| Compound | Functional | Remark | Result |
|---|---|---|---|
| NbCr<sub>2</sub> deposited on AlN (000-1) | r2SCAN with HSE06 band edges | this method failed its lab check | electron barrier 2.04 eV; hole barrier 3.57 eV |
| Pbcm CaNb2O4(010) on R-3m Al4C3(0001) | r2SCAN+rVV10 | - | work of separation 0.52 J/m²; shortest distance across 2.78 Å; interface dipole -0.14 eV |